Computed values

Within PET-OMat-S (machine-learned potential), Sn_P in tetragonal CuPS3 (P42/mnm) (1 in 8) is found to have a substitutional energy of 0.08 eV.
rhombohedral W4Mo4Si12GeC19 (R3m) was studied in DFT (r2SCAN), where its DOS near EF (about ±0.4 eV) equals 0.360 states/eV per atom.
Within BEEF-vdW, Sc_i (q = 0) in rhombohedral Sc3Ge2 (R-3) (30-atom cell, Sc-rich) (remark: doubtful: it includes the strain energy of another functional's geometry) is found to have a ΔEf of 0.50 eV.
hexagonal V4InC2As (P-6m2) was studied in PET-OMat-S (machine-learned potential), where its lowest zone-center optical phonon frequency (negative if imaginary) equals 80.81 cm-1.
The (110) surface plane of tetragonal MgWRh2 (P4/mmm) (10.1 Å film) was studied in DFT (r2SCAN), where its nearest-neighbor distance averaged over all atoms equals 2.619 Å, its film thickness measured between the outermost atomic centers equals 8.756 Å and its minimum atomic pair distance r_min equals 2.493 Å.
V_Y (q = 0) in hexagonal LaY2In6 (P6/mmm) (27-atom cell, from the pure elements) was studied in hybrid DFT (HSE06) (remark: doubtful: it includes the strain energy of another functional's geometry), where its ΔEf equals 2.45 eV.
V_Ba (q = 0) (19-fold site) in rhombohedral barium cobaltite (R-3m) (30-atom cell) was studied in DFT (r2SCAN), where its DOS near EF (about ±0.4 eV) equals 0.410 states/eV per atom, its spin polarisation near the Fermi level equals -93.23 %, its total magnetic moment per cell equals 12 μ_B and its largest local magnetic moment (spin contribution) equals 2.963 μ_B.
Within r²SCAN50, a neutral Se-on-S antisite (3-fold site) in Mg3Pb3S4Se2 (C2) (36-atom cell) is found to have a calculated largest eigenvalue gap in the neighborhood of the Fermi level of 3.656 eV and a calculated gap between the highest occupied and lowest unoccupied levels of 3.656 eV.
The (11-20) surface plane of rhombohedral Sc2AsS (R-3m) (13.1 Å film) was studied in hybrid DFT (HSE06), where its calculated bandgap energy equals 0.00 eV.
Within PET-OMat-S (machine-learned potential), monoclinic Pd3Ag8 (C2/m) is found to have an enthalpy of formation of -0.07 eV per atom.
Within DFT (PBEsol), Zr_Hf (q = 0) in tetragonal HfZrAuAg (P4mm) (32-atom cell, from the pure elements) is found to have a ΔEf of 0.00 eV.
Within hybrid DFT (HSE06), monoclinic Hf2Zr2N3 (Cm) (remark: doubtful: this method may have relaxed the cell to another structure than the given one) is found to have a DOS near EF (about ±0.4 eV) of 0.351 states/eV per atom.
monoclinic Pd7Sn4Pb4 (Pm) was studied in DFT (r2SCAN), where its DOS near EF (about ±0.4 eV) equals 0.412 states/eV per atom and its alloy formation enthalpy from the P2/m parent compounds Pd7Sn8 and Pd7Pb8 equals 15.75 meV per atom.
Within DFT (r2SCAN), monoclinic V2OH4 (C2/m) is found to have a mean atomic volume of 7.0 Å³ per atom.
orthorhombic Sc6TeSe (Amm2) was studied in SevenNet-l3i5 (machine-learned potential), where its VRH shear modulus G equals 19.73 GPa, its Hill Young's modulus EH equals 53.67 GPa, its max. Γ phonon freq. (computed cell) equals 218.1 cm-1, its alloy formation enthalpy from the Cmcm parent compounds Sc3Se and Sc3Te equals 3.099 meV per atom, its VRH Poisson's ratio equals 0.360 and its polycrystalline longitudinal sound velocity equals 4.580 km/s.
Ga substituting for Zn in BaCaZnS3 (Cmcm) (1 in 6) was studied in DFT (r2SCAN), where its substitutional energy equals 1.37 eV.